## K2PdC2 [P-3m1], lattice fixed to that of Rb2PdC2
DFT-PBEsol results
lowest q = 0 optical phonon frequency ν_opt (minus sign if imaginary): 44.46 cm⁻¹

## hexagonal-diamond Ge [P63/mmc], -3% biaxial strain in (0001), no Poisson relaxation
PET-OMat-S (machine-learned potential) results
lowest q = 0 optical phonon frequency ν_opt (minus sign if imaginary): 47.66 cm⁻¹

## CdHgSeTe [P3m1]
Stillinger-Weber (force field) results
lowest q = 0 optical phonon frequency ν_opt (minus sign if imaginary): 32.92 cm⁻¹

## SnSrHf2O6 [P4/mmm]
MACE-MPA-0 (machine-learned potential) results
lowest q = 0 optical phonon frequency ν_opt (minus sign if imaginary): -139.3 cm⁻¹